Computed values

Crystal, Space group, System, Theory, Remark, Result
hexagonal IrAl₃, No. 194, "structure type Na₃As, tensile axis ∥ [21̄1̄0], other σ_ij = 0", RPBE, the same calculation in r2SCAN missed its lab check; in r2SCAN an instability sets in before the peak, "theoretical tensile strength, taken at the first true-stress peak 18.6 GPa"
fcc Cu Σ5(310)[001] symmetric tilt grain boundary with substitutional F, -, "0.20 nm² of boundary per F atom, tensile test along the boundary normal at T = 0 K, in-plane lattice constants held fixed, 40-site bicrystal, shortest in-plane dimension 3.6 Å, boundary separation 12 Å", RPBE, "not checked against measurements; a rearranged structure's, as it gave way in part first, so it may depend much on the loading steps; usually a few % past an instability", "ideal tensile strength (ITS, max. normal stress) 8.2 GPa"